Computed values

HSEsol predicts that a neutral silicon monovacancy (4-fold site) in spinel trisilicon tetranitride (28 atoms per supercell) (remark: doubtful: the cell, or its vacuum, may be too small for this result) has a computed widest DOS gap near the Fermi level EF of 1.935 eV and a computed HOMO-LUMO gap of 1.841 eV. In the lab, undoped Si3N4 (γ, spinel, Fd-3m) shows a band gap of 5.05 eV.

PBE predicts that trigonal Cs5RbCl6 (cesium rubidium chloride) (P-3m1, trigonal) has a computed widest DOS gap near the Fermi level EF of 5.058 eV and a computed HOMO-LUMO gap of 5.058 eV.

r2SCAN gives substitutional gallium on the silicon site in rhombohedral Mg2GeSiO6 (R3, rhombohedral) (site fraction 1/4) (remark: doubtful: the cells may be in different spin or electronic states, so their differences needn't come from the stated change) a computed widest DOS gap near the Fermi level EF of 5.372 eV.

HSE06 gives substitutional gold on the lead site in a sheet of PbFI (+1.5% in-plane biaxial strain, 1 in 8 substituted) (remark: doubtful: the moment doesn't fit the electron count, so bands are partly filled on this k-mesh) a computed widest DOS gap near the Fermi level EF of 1.415 eV, a computed HOMO-LUMO gap of 0.000 eV, a net spin magnetic moment per cell of 0.500 μB and a largest atomic spin magnetic moment of 0.142 μB.